With PET-OMAD-S (machine-learned potential), we obtain for Mg substituting for Ti (15-fold site) in Ti3Co2NiSi3 (space group Amm2) (1 in 12) a substitutional energy of 1.61 eV. Calculations on Bi2SbAs (space group Pm) with RPBE+D3 yield a calculated energy gap of 0.00 eV. With vdW-DF, we obtain for N replacing O (N_O) in cubic ZrOS (doped with 12.5% nitrogen) a total spin magnetic moment of the cell of 0.939 Bohr magnetons and a largest atomic spin magnetic moment of 0.411 Bohr magnetons. With r2SCAN+D4, we obtain for Cd₃Na (space group Fm-3m) a calculated energy gap of 0.00 eV. Calculations on a 2D slab of Cd₂AsI (space group P3m1) (thickness 1 layer) with PBE+D3(BJ) yield a VBM depth below vacuum of 4.21 eV. Calculations on TiGeO₄(010) surface (space group Cmmm) (12.9 Å thick film) with GGA-PBEsol yield an electron affinity of 6.41 eV. With r²SCAN, we obtain for Ge-I(111) surface (9.8 Å thick hydrogen-passivated film) a calculated smallest direct gap of 0.765 eV. Calculations on fcc Cu(110) surface (5.1 Å thick film) with AM05 (remark: doubtful) yield an electronic DOS in a window of about ±0.2 eV centered on the Fermi energy of 0.383 states/eV per atom. With LDA, we obtain for a sheet of NbSSe (space group P-3m1) (2 layers) an electron work function of 5.88 eV. Calculations on rocksalt CaTe(001) surface (space group Fm-3m) (12.6 Å thick film) with PBEsol+D3(BJ) yield a VBM depth below vacuum of 4.69 eV. With GGA-PBE, we obtain for a neutral Ti vacancy (14-fold site) in Ti6GaBSb (space group P-6) (27-atom cell, from the pure elements) a formation energy E_f of 3.44 eV. With GGA-PBE, we obtain for orthorhombic Fe₂N(001) surface (4.7 Å thick film) an avg. NN distance r_NN of 1.874 Å, a slab thickness d between the centres of the outermost atoms of 3.001 Å and a smallest interatomic separation of 1.873 Å. With GGA-PBE, we obtain for cubic AlSb(110) surface (11.0 Å thick film) a surface energy per unit area of 0.56 J/m². Calculations on zincblende TaC(110) surface (6.7 Å thick film) with LDA yield an avg. NN distance r_NN of 2.013 Å, a slab thickness d between the centres of the outermost atoms of 5.132 Å and a smallest interatomic separation of 1.996 Å. With r²SCAN, we obtain for a (11-20)-oriented slab of PtCo (film thickness ~8 Å, {110}-oriented with respect to the parent cubic axes, Fe in place of the outermost Co) an electronic DOS in a window of about ±0.2 eV centered on the Fermi energy of 0.804 states/eV per atom, a degree of spin polarisation around E_F of -63.97 % and a largest atomic spin magnetic moment of 3.318 Bohr magnetons. Calculations on B2 TiCo(110) surface (space group Pm-3m) (6.3 Å thick film) with vdW-DF2 yield an electron work function of 3.81 eV. Calculations on a (110)-oriented slab of GaN (~8 Å thick, outermost Ga replaced by B) with WC yield an electron affinity of 4.69 eV. With revPBE+D3(BJ), we obtain for Pb replacing Ga (Pb_Ga) (next to 4 N) in AlGaNP (space group P3m1) (doped with 12.5% lead) a calculated ε(lowest unoccupied) − ε(highest occupied) of 0.000 eV. Calculations on the (001) surface of Ni2Cu2Al3 (space group C2/m) (5.9 Å film) with GGA-PBE yield an electronic DOS in a window of about ±0.2 eV centered on the Fermi energy of 0.527 states/eV per atom. With vdW-DF-cx, we obtain for a neutral Zr monovacancy (V_Zr) (site 1 of 2) in ordered Hf₀.₂Zr₀.₈N (space group C2/m) (30-atom host supercell, chemical potentials taken from the elemental phases) (remark: doubtful: it includes the strain energy of another functional's geometry) a formation energy E_f of 3.20 eV. Calculations on Sr replacing Ba (Sr_Ba) in trigonal BaSi₂ (1 of 9 replaced) with GGA-PBEsol yield an electronic DOS in a window of about ±0.4 eV centered on the Fermi energy of 0.337 states/eV per atom. With GGA-PBEsol, we obtain for ordered Si₀.₅Ge₀.₅(100) surface (space group Imm2) (3.9 Å thick hydrogen-passivated film) an electron affinity of 2.95 eV. With HSE06@PBE, we obtain for Al₂O₃(11-20) surface (space group R3m) (4.5 Å thick film) a calculated smallest direct gap of 4.902 eV. As measured, bulk Al2O3 (α, R-3c) has a band gap of 8.7 eV (single crystal). Calculations on PdPtTi₂Si₂(100) surface (space group Pmn2₁) (7.6 Å thick film) with RPBE yield an electron work function of 4.35 eV.